With r2SCAN meta-GGA, we obtain for an O atom (bonded to 1 In and 3 Zn; 3.48 Å from the defect) at an O vacancy with one H 3.9 Å away (charge -1; as H on metal; the missing O was bonded to 1 In and 3 Zn; the metals nearest to the vacant site are Zn at 1.5 Å, Zn at 1.7 Å, Zn at 1.8 Å, Zn at 2.6 Å and Zn at 2.9 Å) in amorphous In-Zn oxide (In:Zn = 1:3) (remark: not checked against measurements; a learned potential made the glass; metals trap two of the electrons, and in HSE06 such forms are almost never as stable as charge +1; without the cell's charged background, about 0.2 eV higher per unit of positive charge; with the core hole its sign may differ) an initial-state ΔBE(O 1s) vs. the O mean in the defect-free film of 0.07 eV and an initial-state chemical shift of the O 1s XPS binding energy from the same atom's defect-free value of -0.04 eV.
With r2SCAN meta-GGA, we obtain for an O atom (bonded to 2 In and 1 Zn; to 3 In and 1 Ga without the defect; 3.50 Å from the defect) at an O vacancy holding one H (charge -1; as H on metal; the missing O was bonded to 1 In, 1 Ga and 1 Zn; nearest metals Ga at 1.6 Å, In at 1.9 Å, Zn at 1.9 Å, Ga at 3.2 Å and In at 3.5 Å) in amorphous InGaZnO4 (cooled at 3 K/ps) (remark: not checked against measurements; a learned potential made the glass; metals trap two of the electrons, and in HSE06 such forms are almost never as stable as charge +1; includes a lasting rearrangement of the glass; without the cell's charged background, about 0.2 eV higher per unit of positive charge; with the core hole its sign may differ) an initial-state ΔBE(O 1s) vs. the O mean in the defect-free film of -0.33 eV and an initial-state chemical shift of the O 1s XPS binding energy from the same atom's defect-free value of -0.39 eV.
Calculations on an O atom (bonded to 1 Ga and 3 Zn; 3.69 Å from the defect) at an O vacancy holding two H (charge 0; as two H on metals; the missing O was bonded to 1 Ga and 2 Zn; nearest metals Ga at 1.9 Å, Zn at 1.9 Å, Zn at 2.1 Å, Zn at 3.1 Å and Ga at 3.3 Å) in amorphous indium gallium zinc oxide with an atomic ratio of In:Ga:Zn = 1:1:2 with r2SCAN meta-GGA (remark: not checked against measurements; a learned potential made the glass; with the core hole its sign may differ) yield an initial-state ΔBE(O 1s) vs. the O mean in the defect-free film of 0.14 eV and an initial-state chemical shift of the O 1s XPS binding energy from the same atom's defect-free value of -0.03 eV.
With r2SCAN meta-GGA, we obtain for an O atom (bonded to 1 In and 2 Ga; 2.85 Å from the defect) at an O vacancy holding one H (charge +1; as H on metal; the missing O was bonded to 3 Ga; nearest metals Ga at 1.8 Å, Ga at 1.8 Å, Ga at 3.3 Å, Ga at 3.4 Å and Ga at 3.4 Å) in amorphous In-Ga-Zn oxide (In:Ga:Zn = 1:3:2) (remark: not checked against measurements; a learned potential made the glass; without the cell's charged background, about 0.2 eV higher per unit of positive charge; with the core hole its sign may differ) an initial-state ΔBE(O 1s) vs. the O mean in the defect-free film of 0.10 eV and an initial-state chemical shift of the O 1s XPS binding energy from the same atom's defect-free value of -0.35 eV.